DFT results

## 4H-SiC, C self-interstitial next to a vanadium dopant on a Si site, 4H polytype, charge +1, spin 1, on the quasi-cubic site of Si, about C3v symmetry, nucleus: C with 4 Si at 1.85 to 1.89 Å, 3.89 Å from the atom with the most spin, mean of 6 alike
DD-PBE0 on HSE06 geometries results
remark: the ground state is unsure
isotropic ¹³C hyperfine coupling a: 3.67 MHz
axial ¹³C hyperfine coupling b (A∥ = a + 2b): 0.79 MHz
net spin on the atom (in its Voronoi cell): 0.012 electrons

## C in Fd$\bar{3}$m, No. 227, C$_\text{i}$–B$_\text{C}$, charge 0, spin 1/2, about Cs symmetry, nucleus: C with 4 C at 1.49 to 1.55 Å, 3.41 Å from the atom with the most spin, mean of 2 alike
PBEsol on HSE06 geometries results
isotropic ¹³C hyperfine coupling a: 14.8 MHz
axial ¹³C hyperfine coupling b (A∥ = a + 2b): 1.59 MHz
net spin on the atom (in its Voronoi cell): 0.012 electrons